Computed values

* tungstenite (WS₂) (space group P6₃/mmc), Liᵢ defect, chemical potentials referenced to the elemental phases: r²SCAN+rVV10 with HSE06 band edges (remark: a lower state may be missing; not checked against measurements) defect formation enthalpy with the Fermi energy at midgap -0.88 eV, most stable charge state with the Fermi level at midgap 1 e
* Pt (space group Fm-3m), diffusion of interstitial H, excl. tunneling effects: RPBE + harmonic transition-state theory on rescaled r²SCAN geometries and vibrations (remark: the same calculation in r2SCAN missed its lab check on activation energies; run without spin, though r2SCAN would give the crystal moments; rough, as the barrier is comparable to kT) base-10 logarithm of the diffusivity D (m²/s) at 100 °C -8.1, base-10 logarithm of the diffusivity D (m²/s) at 400 °C -7.6, base-10 logarithm of the diffusivity D (m²/s) at 800 °C -7.4, activation energy for diffusion from the Arrhenius slope at 400 °C 0.07 eV, log₁₀[D₀/(m² s⁻¹)] at 400 °C -7.1
* bare tungsten(110), reaction Hf(NMe2)4 → Hf(NMe2)3* + NMe2* (Hf(NMe2)4 = tetrakis(dimethylamido)hafnium) at a full inhibitor layer of isopropanol (bound by iPrOH → C3H7O* + ½ H2; 4.0 per nm²), less one molecule per cell,, 1.48 nm² periodic slab model: r²SCAN+rVV10 (remark: not checked against measurements; the inhibitors move aside, over an unknown barrier) ΔE_TS (vs. separated reactants) 0.74 eV, energy barrier with respect to the adsorbed state 1.46 eV, shift of the transition-state energy by the inhibitor, inhibited less uninhibited surface, each at its best site 4.32 eV
* Os lattice-matched in-plane to an Ag(100) substrate: r²SCAN+rVV10 ε_∥ relative to bcc (100) at the same atomic volume (+ tensile, − compressive) -4.9 %
* perovskite SrTiO3 with 1 Hf for Ti in 4 formula units, (001) film at -3% biaxial strain, space group P4, pseudocubic axes a ≤ b, single domain at 0 K and fixed strain: LDA (remark: the same calculation in r2SCAN+rVV10 missed its lab check; for one orientation of the dopants; the cell is polar, so this may be a frozen ferroelectric's response; r2SCAN+rVV10 missed a lab check of how strain shifts anatase's soft mode; omits the quantum motion that keeps real SrTiO3 non-polar) P_ind normal to the film (E = 1 MV/cm, softer sense) 3.58 μC/cm2, capacitive energy density at 1 MV/cm (E ⊥ film plane, softer bias direction) 1.80 J/cm³
* gas-phase ion-pair formation e⁻ + Si(nPr)(OMe)2 → Si(nPr)(OMe)⁺ + OCH3⁻ + e⁻: CCSD(T)//ωB97X-D3(BJ) (remark: not checked against measurements) thermodynamic threshold energy at 0 K 9.57 eV
* +2 charged peroxide defect (self-trapped holes) in amorphous InGaZnO₄ with a low density of 4.75 g cm⁻³: HSE06 (relaxed in HSE06) (remark: a learned potential made the glass; not checked against measurements, and a related check on crystals missed) standard deviation over sites at the top of the valence band of the effective correlation energy U 0.49 eV
* indium zinc oxide (amorphous, 1 In per 1 Zn), O atom (bonded to 3 In and 1 Zn; 3.34 Å from the defect) at an O vacancy (charge +2; the missing O was bonded to 2 In and 2 Zn; nearest metals Zn at 2.3 Å, In at 2.5 Å, In at 2.7 Å, Zn at 3.1 Å and Zn at 3.2 Å): HSE06 on r²SCAN geometries (remark: such values missed their lab check; a learned potential made the glass) C_Q(¹⁷O) 2.63 MHz
* monoclinic HfO₂ (space group P2₁/c), Moᵢ defect, spin magnetic moments of 1 and 2 μB in charge states +3 and +2, respectively, metastable in charge state +2: DD-r²SCAN (remark: a lower electronic state was found; such values missed their lab check) structural relaxation energy of the q = +3 state from the atomic positions of the q = +2 state 1.44 eV, Huang–Rhys factor in charge state +3, starting from the geometry of charge state +2 44, effective phonon frequency ħΩ for charge state +3 in the +3/+2 configuration coordinate diagram 29 meV, structural relaxation energy of the q = +2 state from the atomic positions of the q = +3 state 1.45 eV, Huang–Rhys factor in charge state +2, starting from the geometry of charge state +3 61, effective phonon frequency ħΩ for charge state +2 in the +3/+2 configuration coordinate diagram 20 meV
* (101) facet of SiO₂ (α-cristobalite) terminated by NH₂ at an areal density of 4.9 nm⁻², band of the scissor of NH2 bonded to Si (one mode per cell) at the reacting site after the step N-H* + Hf(NEtMe)4 → N-Hf(NEtMe)3* + HNEtMe, slab model with a cell area of 1.6 nm²: PBEsol (remark: not checked against measurements; one of several forms of this termination; the product may have lower forms; rough, from few k-points) in-plane IR intensity per cell (x + y) 68 km/mol
* interstitial O atom in the vicinity of the a-SiO₂/a-InGaZnO₄ interface, 3.2 Å into the amorphous InGaZnO4 from interface 2, bonded to 2 In + 1 O at charge +1, bonded to 3 In + 1 Zn at charge -2: r2SCAN (remark: one site in one model; shallow levels aren't counted; includes a wider rearrangement of the stack) q(E_F = E_VBM), a-InGaZnO₄ 1 e, equilibrium charge state at E_F = E_C in a-InGaZnO₄ -2 e
* bare Si(100) in the p(2×2) buckled-dimer reconstruction, C atom (bonded to 3 H and C) of intact adsorbed BuSH, coverage 0.85 × 10¹⁴ cm⁻²: PBEsol ΔSCF on r²SCAN+rVV10 geometries (remark: not checked against measurements) core-level C 1s binding-energy shift (relative to C bonded to 3 H and C in gaseous BuSH) -0.98 eV
* the gas-phase ion-pair formation e⁻ + GeH2FCl → GeH2Cl⁺ + F⁻ + e⁻: PBE0-D3(BJ)//ωB97X-D3(BJ) (remark: not checked against measurements) thermodynamic threshold energy at 0 K 10.01 eV
* HfSiO₄ (space group I4₁/amd), V_Si defect, M_tot = 2 μ_B at q = -2, M_tot = 1 μ_B at q = -3: HSE06 (remark: one charge is never the lowest (negative U); the spin is unsure) (3-/2-) triple acceptor level above the valence band 2.74 eV, (3-/2-) triple acceptor level below the conduction band 4.50 eV
* the reaction SiH3Br* → SiH3* + Br* on Si-terminated tetragonal MoSi2(112): rev-vdW-DF2 (remark: this method missed its lab check) activation barrier relative to the adsorbed reactant 0.25 eV, apparent activation energy relative to the gas-phase reactant -0.15 eV
* clean Si0.25Ge0.75(001)-2×1, band of the wag of SiH2 bonded to two Si (mixed with the twist of SiH2 bonded to two Si; one mode per cell) at the reacting site after the step Si2H6(g) → Si2H5* + H* (at the two atoms of one dimer (bare Si and bare Si)), slab model with a cell area of 2.5 nm²: rev-vdW-DF2 (remark: the product may have lower forms) ν̃_harm 644 1/cm
* intact Al–O bond near the amorphous Al₂O₃/amorphous InGaZnO₄ interface, 0.3 Å into the amorphous InGaZnO4 from interface 1, total charge 0, reaction: among the atoms of Al-O + H2, a step that breaks In-O, Zn-O, Zn-O and H-H and forms Zn-O, Zn-H, Zn-O and O-H: HSE06 (remark: one path at one site in one model; not checked against measurements) reaction energy (negative = exothermic) 0.82 eV
* H₃PO₄ attack on an Al(OH)₂(H₂O)-SbH₂ cluster representing AlSb with Al–Sb bond rupture in aqueous medium, 3 additional explicit water molecules, 1 M etchant, pathway in which the metal first binds the incoming group: ωB97M-V/SMD//B3LYP-D4 (remark: this method missed its lab check; includes the metal's uptake of water; the metal may hold too few waters) electronic energy of the exit-channel complex relative to the separated-reactant asymptote -167.7 kJ/mol
* H-covered diamond(001)-2×1, reaction H* + H* → H2(g) (recombinative desorption) at the two atoms of one dimer (C-H and C-H), 1.01 nm² cell: transition-state theory on rev-vdW-DF2//r²SCAN+rVV10 (remark: r2SCAN+rVV10 missed its lab check on barriers; a spin crossing wasn't calculated; its electronic state is in doubt; the saddle may be that of another motion) log10 of the rate constant in s⁻¹ at 700 °C -7.8, log10 of the rate constant in s⁻¹ at 900 °C -3.8, log10 of the rate constant in s⁻¹ at 1100 °C -1.0
* gas-phase reaction CoCl2(OH2) → CoCl2 + H2O: PBE0-D3(BJ) (remark: this method missed its lab check) bond dissociation enthalpy at 298 K 64.8 kJ/mol, reaction entropy ΔS_r (298 K, 1 bar) 107 J/(mol K)
* gas-phase dissociation SnMe2(NH2) → SnMe(NH2) + CH3: ωB97M-V//ωB97X-D3(BJ) (remark: not checked against measurements) bond cleavage energy at 0 K 1.23 eV
* reaction Al(CH3CH(CH2)CH3)2(CH3O)* → Al(CH3CH(CH2)CH3)(CH3O)* + CH3CH(CH2)CH3* on Al-terminated Al3Ta(110): r²SCAN+rVV10//rev-vdW-DF2 (remark: this method puts whole depositions too far uphill; a bond is so stretched that an adsorbate may be little more than its pieces) Δ_rE for separately adsorbed species 0.30 eV
* V(NH₂)₂⁺ + NH₂⁻ channel in the electron-impact ion-pair dissociation of gas-phase V(NH₂)₃: CCSD(T)//ωB97X-D3(BJ) (remark: not checked against measurements) thermodynamic threshold energy at 0 K 9.74 eV
* bare Ru(0001), tetrakis(dimethylamido)hafnium adsorbed on a full inhibitor layer of 1-hexyne (bound by BuCCH → C6H9* + ½ H2; 6.3 per nm²), 1.57 nm² cell: r²SCAN+rVV10 (remark: not checked against measurements) adsorption energy for molecular (undissociated) adsorption, negative if favorable -0.64 eV